formula; space group; functional; result
Y3O4Br; R-3m; DFT-r2SCAN; E_f -3.56 eV atom⁻¹
AgZn2InS4; I-42m; DFT-r2SCAN; "high-frequency relative permittivity 6.00; lowest optical phonon frequency 56 1/cm; frequency of the highest optical mode at the Γ point (LO–TO splitting included) 356 1/cm; maximum refractive index n over all polarization directions 2.47; average transverse effective charge of indium 2.88 e"
SnGeBr4; Pnna, orthorhombic; r2SCAN+rVV10; "volumetric mass density 4.21 g/cm3; cohesive energy per atom 2.88 eV atom⁻¹"
ScTa2C3; P-3m1; DFT-PBEsol; "smallest principal value of the phonon-limited resistivity tensor at 300 K 17.06 uOhm cm; resistivity anisotropy ρ_max/ρ_min 1.32; Ziman resistivity ρ_e-ph at T = 77 K 2.25 uOhm cm; temperature coefficient of the phonon-limited resistivity at 300 K 0.46 % per K; τ_Drude(300 K) 8.9 fs; Drude plasma frequency ω_p from PBEsol 5.19 eV"